We ran WC on Cs2NaScH6 (#225) and found that its second-order elastic constant C44 is 19.44 GPa, its Poisson's ratio (Voigt–Reuss–Hill average) is 0.204, its longitudinal wave velocity of the polycrystalline aggregate is 3.549 km/s, its transverse acoustic velocity vT in polycrystalline form is 2.164 km/s and its Debye temperature derived from elastic moduli is 273.9 K.